Task: estimate the r2SCAN with spin–orbit coupling result for AuAlS2 in P6_3/mmc, #194.
Answer: intrinsic Seebeck coefficient along the a axis at 900 K -626 μV/K and intrinsic Seebeck coefficient along the c axis at 900 K -489 μV/K

Q: What does r2SCAN with spin–orbit coupling give for AgNi2VSe4 in P-42m, #111?
A: The orbital contribution to the Se magnetic moment with spins oriented along the c axis is 0.002 μB and the Se orbital moment for magnetization along the a axis is 0.003 μB.

Q: What does r2SCAN+U shifted to the HSE06 gap give for SrGaWO5 in C2/c, #15?
A: The absorption coefficient at 589 nm from direct transitions is 4.9 per μm.

Task: estimate the r2SCAN with HSE06 band edges result for N on O's site in diopside (CaMgSi2O6) in C2/c (site 8f at 0.15 0.02 0.0, in the growth that favours it most).
Answer: formation energy (EF = Eg/2) 1.07 eV

Q: What does HSE06 with spin–orbit coupling give for MoO2Br2 (molybdenum dioxydibromide) in Cc, #9?
A: The thermoelectric power of the undoped crystal along its lowest-resistivity direction at 900 K is -126 μV/K.

Q: What does hybrid DFT (HSE06) give for H at an interstitial site in arsenopyrite-type RuSbTe?
A: The (+/0) donor level above the valence band is 0.72 eV and the (+/0) donor level below the conduction band is 0.34 eV.

Q: What does r2SCAN+U give for EuNb2O6 in Pnma, #62?
A: The AFM ordering temperature (TN) is 1.6 K, the magnetic transition temperature from mean-field theory (MFT) is 6.6 K, the paramagnetic Curie temperature θp is -5.8 K, the bandwidth of the spin-wave dispersion is 0.50 meV, the maximum spin wave speed c_max is 0.24 km s⁻¹ and the spin-wave velocity along the slowest direction is 0.02 km s⁻¹.

Q: What does r2SCAN with spin–orbit coupling give for Fe5O4F8 in Cmmm, #65?
A: The magnetocrystalline anisotropy K is 0.31 MJ/m³, the E_MAE is 0.075 meV per magnetic atom, the magnetic anisotropy field HK is 3.2 T, the dimensionless magnetic hardness (κ) is 2.58 and the upper bound on (BH)_max is 12 kJ/m³.

Task: estimate the r2SCAN with spin–orbit coupling result for LaFe2P2 in I4/mmm, #139.
Answer: magnetocrystalline anisotropy K 0.095 MJ/m³ and E_MAE 0.025 meV per magnetic atom

Task: estimate the DFT (r2SCAN) result for Ba2SrAg in P4mm.
Answer: DOS at the Fermi level 0.56 per eV per atom

Task: estimate the DFT (r2SCAN) result for Sr6Au2P in Pnnm, #58.
Answer: EFG tensor eigenvalue Vzz for Au 9.56 ×10²¹ V/m², EFG asymmetry parameter η at the Au site 0.33, magnitude of e²qQ/h at the Au site 126 MHz and highest NQR transition frequency for Au 64.4 MHz

Q: What does r2SCAN with spin–orbit coupling give for Mg3CrTa3N8 in R-3m, #166?
A: The orbital moment μL of Cr for spins parallel to [0.50 1 −0.09] is -0.021 μB, the orbital moment μL of Ta for spins parallel to [0.50 1 −0.09] is -0.001 μB and the Cr orbital moment for magnetization along the a axis is -0.020 μB.

Q: What does DFT (r2SCAN) give for wurtzite BeO in P63mc?
A: The Kurtz–Perry effective second-harmonic generation coefficient dKP is 0.19 pm/V, the maximum SHG coefficient d for parallel pump and harmonic polarizations is 0.24 pm/V and the Miller's delta is 0.025 pm/V.

Task: estimate the hybrid DFT (HSE06) result for Cs3CuCd2Br9 in P-3m1, #164.
Answer: theoretical band-gap energy 0.92 eV

Task: estimate the r2SCAN with spin–orbit coupling result for Ni2Pt in C2/m, #12.
Answer: orbital moment μL of Pt for spins parallel to [1 0 −0.60] 0.104 μB and orbital moment μL of Pt for spins parallel to [0.39 0 1] 0.117 μB

Task: estimate the DFT (r2SCAN) result for Sc2WO6 in P321.
Answer: square root of the per-axis mean-square displacement (MSD) of Sc at 0 K 0.043 Å, square root of the per-axis mean-square displacement (MSD) of W at 0 K 0.028 Å and square root of the per-axis mean-square displacement (MSD) of O at 0 K 0.054 Å